First-principles data

Q: What does RPBE give for the Si vacancy on Ni/Si-terminated δ-Ni2Si(001) (ideal cut, lowest-energy termination) (remark: the same calculation in r2SCAN missed its lab check on pure metals' adatoms; its lowest form is Si vacancy plus Ni vacancy plus Ni adatom; a lower form of the defect may exist; may not be converged with the cell's size; this ideal face wouldn't be stable in equilibrium)?
A: The migration barrier (along [010]) is 0.93 eV and the saddle-point energy relative to the unreconstructed defect (along [010]) is 0.75 eV.

Task: estimate the RPBE result for vacancy-mediated Pt diffusion on the Ir sublattice in fcc iridium (path: the lowest for long-range travel).
Answer: migration barrier 2.53 eV

Q: What does optB86b-vdW on r2SCAN geometries give for W migration by the vacancy mechanism in Ta4N3 in I4/mmm (an ordered alloy, on Ta's site, paired with a vacancy of Ta) (remark: not checked against measurements; a lower path may be missing; activation energies built on it missed their lab check)?
A: The migration barrier (within the (001) plane) is 3.94 eV, the upper bound on the migration barrier (in all three dimensions) is 5.33 eV and the top of the highest hop in which the guest moves (above the lowest guest-vacancy pair) is 3.55 eV.

Q: What does DFT (r2SCAN) give for Li diffusion by exchange with a vacancy in RuAl (ruthenium aluminide) in Pm-3m (on the Al sublattice, in a pair with one Al vacancy) (remark: not checked against measurements; a structure wasn't relaxed in its final electronic state; an upper bound; activation energies built on it missed their lab check)?
A: The migration barrier (in all three dimensions) is 3.21 eV and the top of the highest hop in which the guest moves (above the lowest guest-vacancy pair) is 2.82 eV.

Q: What does DFT (PBEsol) give for the Al adatom on Al/Ti-terminated D022 Al3Ti(112) (ideal cut) (remark: the same calculation in r2SCAN missed its lab check on pure metals' adatoms; this ideal face wouldn't be stable in equilibrium)?
A: The migration barrier (along [11-1]) is 0.56 eV, the activation energy of diffusion, formation plus migration (along [11-1], stoichiometric crystal at 300 °C) is 1.18 eV, the migration barrier (across [11-1]) is 0.50 eV, the activation energy of diffusion, formation plus migration (across [11-1], stoichiometric crystal at 300 °C) is 1.12 eV and the migration barrier counted from the lowest metastable state on its path (across [11-1]) is 0.20 eV.

Task: estimate the optB86b-vdW on r2SCAN geometries result for migration of the Fe interstitial in TiN (titanium nitride) in Fm-3m (remark: not checked against measurements).
Answer: migration barrier (in all three dimensions) 0.72 eV and solution energy at the highest saddle (against bulk Fe) 7.03 eV

Q: What does RPBE on r2SCAN geometries give for migration of the Ti interstitial in Mo2N (dimolybdenum nitride) in I41/amd (remark: not checked against measurements; the host's order may not be its lowest; the perfect host can distort, which makes this less sure; the ideal crystal is unstable in this method; a lower, rearranged form of the interstitial may be missing; a lower path may be missing)?
A: The migration barrier (along [100]) is 0.31 eV, the migration barrier (in all three dimensions) is 0.58 eV and the solution energy at the highest saddle (against bulk Ti) is 4.63 eV.

Task: estimate the DFT (PBEsol) result for Ge migration by the interstitial mechanism in cubic Y2O3 in Ia-3 (path: the lowest for long-range travel, charge 0) (remark: not checked against measurements).
Answer: migration barrier 0.84 eV

Q: What does PBEsol on r2SCAN geometries give for migration of the Si interstitial in TiB2 (titanium diboride) in P6/mmm (remark: not checked against measurements)?
A: The migration barrier (within the (001) plane) is 3.10 eV, the upper bound on the migration barrier (in all three dimensions) is 3.38 eV, the energy of the true interstitial above the lowest form, where it takes a host atom's site is 2.51 eV and the migration barrier as a true interstitial, never resting on a host atom's site is 0.59 eV.

Q: What does DFT (r2SCAN) give for a surface Si vacancy on Si-terminated TiSi2(010) (C49 structure) (unreconstructed, termination with the lowest surface energy) (remark: this method missed its lab check on pure metals' adatoms; this ideal face wouldn't be stable in equilibrium)?
A: The migration barrier (along [100]) is 0.55 eV, the activation energy of diffusion, formation plus migration (along [100], stoichiometric crystal at 300 °C) is 0.83 eV, the migration barrier (across [100]) is 0.69 eV, the activation energy of diffusion, formation plus migration (across [100], stoichiometric crystal at 300 °C) is 0.96 eV and the migration barrier counted from the lowest metastable state on its path (across [100]) is 0.53 eV.

Q: What does hybrid DFT (HSE06) give for migration of the Fe interstitial in α-quartz silica (path: the lowest for long-range travel along one line, charge +2) (remark: not checked against measurements)?
A: The migration barrier is 0.07 eV and the migration volume (positive if pressure raises the barrier) is 1.2 Å³.

Task: estimate the DFT (PBEsol) result for the Al adatom on the Al-terminated (100) surface of CsCl-type OsAl (unreconstructed, termination with the lowest surface energy) (remark: the same calculation in r2SCAN missed its lab check on pure metals' adatoms).
Answer: migration barrier 0.47 eV and activation energy of diffusion, formation plus migration (stoichiometric crystal at 300 °C) 1.88 eV